Calculated properties

clean RuAl(110) surface, surface Ru atom (bonded to H, 6 Al and 4 Ru; level with the adsorbate-free surface's top heavy atom; one of 2 alike) beside intact adsorbed ZrCp(NMe2)3, surface concentration Γ = 1.00 nm⁻²; r2SCAN ΔSCF on r2SCAN+rVV10 geometries (remark: its lab check passed, but had no case like this); Ru 3d5/2 CLS relative to the substrate component: -0.14 eV; initial-state contribution to the Ru 3d5/2 core-level shift relative to the substrate peak: -0.05 eV; final-state (screening) contribution to the Ru 3d5/2 binding energy shift from the substrate line: -0.09 eV